Compound & Space group & Case & Functional & Remark & Result \\
\hline
SrCaP₂ & P6̄2m & (112̄1) surface plane & DFT-r2SCAN & may be polar & surface energy 0.90 J/m² \\
PbTi3O7 & P21/m & - & DFT-HSE06 & - & volume 12.1 Å³ per atom \\